crystal  functional  remark  log10 of the desorption rate constant in s⁻¹ (200 °C)  log10 of the desorption rate constant in s⁻¹ (300 °C)  log10 of the desorption rate constant in s⁻¹ (400 °C)
BF3 adsorbed on Rh(211)  detailed balance with unit sticking on rev-vdW-DF2  this method missed its lab check on binding energies  12.4  12.7  12.8
SiClI3 adsorbed on the Si-terminated (112) surface of tetragonal MoSi2  detailed balance with unit sticking on rev-vdW-DF2  this method missed its lab check on binding energies; an adsorbate has partly split  -4.0  -0.5  1.9
CH3CH(CH3)CH2CH(CH3)CH3_ads on ruthenium (10-15)  detailed balance with unit sticking on optB88-vdW//rev-vdW-DF2  the same calculation in rev-vdW-DF2 missed its lab check on binding energies  5.3  7.3  8.7
BI3_ads on molybdenum (111)  detailed balance with unit sticking on RPBE//rev-vdW-DF2  the same calculation in rev-vdW-DF2 missed its lab check on binding energies  6.3  7.8  8.9
SiCl2 adsorbed on Si-terminated C54-TiSi2(111)  detailed balance with unit sticking on rev-vdW-DF2  this method missed its lab check on binding energies  -3.2  0.2  2.6
ZnCl2_ads on iridium (111)  detailed balance with unit sticking on RPBE//rev-vdW-DF2  the same calculation in rev-vdW-DF2 missed its lab check on binding energies  10.4  11.3  11.9
Al(CH3CH(CH2)CH3)3/Al3Ta(110) (Al-terminated)  detailed balance with unit sticking on optB88-vdW//rev-vdW-DF2  the same calculation in rev-vdW-DF2 missed its lab check on binding energies; some starts fell apart, so it may be short-lived  6.2  8.4  9.9
surface-bound MoO2Br2 on silicon-terminated Mo3Si(110)  detailed balance with unit sticking on RPBE//rev-vdW-DF2  the same calculation in rev-vdW-DF2 missed its lab check on binding energies  5.3  7.6  9.2
BHF2_ads on tungsten (110)  detailed balance with unit sticking on rev-vdW-DF2  this method missed its lab check on binding energies  4.1  6.3  7.8